Calculated properties

SiH* on Mo(321), surface cell area 1.11 nm² by rev-vdW-DF2 -> Φ(θ = 0.9 nm⁻²) 4.49 eV, average Bader charge per adsorbate at a coverage of 0.9 nm⁻² -0.51 e, Φ(θ = 3.6 nm⁻²) 4.66 eV, average Bader charge per adsorbate at a coverage of 3.6 nm⁻² -0.36 e, Φ(θ = 5.4 nm⁻²) 4.76 eV, average Bader charge per adsorbate at a coverage of 5.4 nm⁻² -0.31 e
F adsorbed on clean Ru(0001), coverage 4.0 nm⁻², 0.76 nm² surface cell by rev-vdW-DF2//r²SCAN+rVV10 (remark: r2SCAN+rVV10 missed its lab check on level shifts) -> E_vac − E_F 5.75 eV, ΔΦ relative to the unmodified surface 0.52 eV
Al1 Ni1 (No. 221), freestanding NW (wire axis ∥ [100], D = 0.56 nm), 6-atom Al3Ni3 repeat unit by r2SCAN meta-GGA (remark: this method missed its lab check on elements' work functions; magnetic here, unlike the bulk, perhaps spuriously) -> electron work function 4.36 eV
Ir(111), with a quarter layer of O in fcc hollows (2×2), after adsorbing 11.8 Cl per nm², 1.02 nm² surface cell by r²SCAN+rVV10 (remark: a rebuilt layer, which a real surface needn't reach; r2SCAN+rVV10's magnetism here may be an artefact; this method missed its lab check on level shifts) -> E_vac − E_F 7.00 eV, ΔΦ relative to the unmodified surface 1.24 eV
initially bare Cu(110), after adsorbing 16.7 N per nm², 0.72 nm² cell by r²SCAN+rVV10 (remark: a rebuilt layer, which a real surface needn't reach; the slab may be too thin; this method missed its lab check on level shifts) -> E_vac − E_F 5.26 eV, ΔΦ relative to the unmodified surface 0.72 eV
W (Im-3m), free-standing 1.11 nm thick (100) film, 7 atomic layers by RPBE on rescaled r²SCAN geometries (remark: this method missed its lab check on elements' work functions; the relaxation wasn't fully converged) -> electron work function 3.94 eV
an adlayer of atomic Cl on Rh(211), 1.07 nm² cell by rev-vdW-DF2 (remark: the surface itself rearranges) -> Φ(θ = 15.0 nm⁻²) 6.77 eV, average Bader charge per adsorbate at a coverage of 15.0 nm⁻² -0.28 e